- gas-phase dissociative electron attachment e⁻ + Si(SiMe3)F3 → Si(SiMe3)F2⁻ + F: ωB97M-V//ωB97X-D3(BJ) (remark: not checked against measurements) Eth (thermochemical, 0 K) 5.20 eV
- gas-phase ion-pair formation e⁻ + Hf(OiPr)2 → Hf(OiPr)⁺ + OiPr⁻ + e⁻: r2SCAN-D4//ωB97X-D3(BJ) (remark: not checked against measurements) Eth (thermochemical, 0 K) 9.19 eV
- gas-phase ion-pair formation e⁻ + Si(NMe2)3(NEtMe) → Si(NMe2)2(NEtMe)⁺ + NMe2⁻ + e⁻: PBE0-D3(BJ)//ωB97X-D3(BJ) (remark: not checked against measurements) Eth (thermochemical, 0 K) 8.54 eV
- gas-phase dissociative electron attachment e⁻ + AlMeEt → AlMe + C2H5⁻: CCSD(T)//ωB97X-D3(BJ) (remark: not checked against measurements) Eth (thermochemical, 0 K) 1.81 eV
- gas-phase dissociative ionization e⁻ + Ta(NEt)Cl3 → Ta(NEt)Cl2⁺ + Cl + 2 e⁻: ωB97M-V//ωB97X-D3(BJ) (remark: not checked against measurements) Eth (thermochemical, 0 K) 12.68 eV
- gas-phase ion-pair dissociation e⁻ + GeHI₂ → GeI₂⁺ + H⁻ + e⁻: B2GP-PLYP-D3(BJ)//ωB97X-D3(BJ) (remark: not checked against measurements) Eth (thermochemical, 0 K) 9.78 eV
- gas-phase negative ion formation via e⁻ + SnH₂F₂ → SnHF₂⁻ + H: r2SCAN-D4//ωB97X-D3(BJ) (remark: not checked against measurements) Eth (thermochemical, 0 K) 0.06 eV
- CF₃⁺ + Al(CF₃) + 2e⁻ fragmentation channel of gas-phase Al(CF₃)₂ under electron impact: r2SCAN-D4//ωB97X-D3(BJ) (remark: not checked against measurements) Eth (thermochemical, 0 K) 10.88 eV